Computed values

MnBa$_2$TeO$_6$ (Fm$\bar{3}$m) by HSE06 => band gap narrowing due to parallel spin alignment (HSE06) 0.27 eV, HSE06 band gap E$_g$ for ferromagnetic ordering 2.01 eV
VOBr (Pmmn) by HSE06 => band gap narrowing due to parallel spin alignment (HSE06) 0.40 eV, HSE06 band gap E$_g$ for ferromagnetic ordering 2.41 eV
MnNa$_2$Cl$_4$ (Pbam) by HSE06 => band gap narrowing due to parallel spin alignment (HSE06) 0.13 eV, HSE06 band gap E$_g$ for ferromagnetic ordering 5.06 eV
Cr(SeO4)F (C2/c) by HSE06 => band gap narrowing due to parallel spin alignment (HSE06) 0.53 eV, HSE06 band gap E$_g$ for ferromagnetic ordering 3.83 eV
Mn$_2$Ca$_3$O$_5$ (C2/m) by HSE06 => band gap narrowing due to parallel spin alignment (HSE06) 0.62 eV, HSE06 band gap E$_g$ for ferromagnetic ordering 3.44 eV
CrScO$_3$ (R3c) by HSE06 => band gap narrowing due to parallel spin alignment (HSE06) 0.30 eV, HSE06 band gap E$_g$ for ferromagnetic ordering 4.32 eV
cubic perovskite MnTlF$_3$ by HSE06 => band gap narrowing due to parallel spin alignment (HSE06) 1.05 eV, HSE06 band gap E$_g$ for ferromagnetic ordering 3.34 eV
MnTbO$_3$ (Pnma) by HSE06 (remark: 4f levels left out) => band gap narrowing due to parallel spin alignment (HSE06) 0.79 eV, HSE06 band gap E$_g$ for ferromagnetic ordering 1.89 eV
Fe$_2$Cs$_3$F$_9$ (P6$_3$/mmc) by HSE06 => band gap narrowing due to parallel spin alignment (HSE06) 0.03 eV, HSE06 band gap E$_g$ for ferromagnetic ordering 5.13 eV
CrTlF$_4$ (C2/c) by HSE06 => band gap narrowing due to parallel spin alignment (HSE06) 0.61 eV, HSE06 band gap E$_g$ for ferromagnetic ordering 3.90 eV
Mn$_2$K$_3$Br$_7$ (P6$_3$) by HSE06 => band gap narrowing due to parallel spin alignment (HSE06) 0.81 eV, HSE06 band gap E$_g$ for ferromagnetic ordering 3.66 eV
CrF$_2$ (P2$_1$/c) by HSE06 => band gap narrowing due to parallel spin alignment (HSE06) 0.16 eV, HSE06 band gap E$_g$ for ferromagnetic ordering 3.73 eV
GaV3O6 (P1) by HSE06 => band gap narrowing due to parallel spin alignment (HSE06) 0.35 eV, HSE06 band gap E$_g$ for ferromagnetic ordering 2.09 eV
MnCa$_4$O$_5$ (Immm) by HSE06 => band gap narrowing due to parallel spin alignment (HSE06) 0.90 eV, HSE06 band gap E$_g$ for ferromagnetic ordering 3.49 eV
MnY4S7 (Cm) by HSE06 => band gap narrowing due to parallel spin alignment (HSE06) 0.09 eV, HSE06 band gap E$_g$ for ferromagnetic ordering 1.73 eV
MnCa$_3$S$_4$ (Cmmm) by HSE06 => band gap narrowing due to parallel spin alignment (HSE06) 0.35 eV, HSE06 band gap E$_g$ for ferromagnetic ordering 2.81 eV
FeTlCs$_2$F$_6$ (Fm$\bar{3}$m) by HSE06 => band gap narrowing due to parallel spin alignment (HSE06) 0.29 eV, HSE06 band gap E$_g$ for ferromagnetic ordering 3.64 eV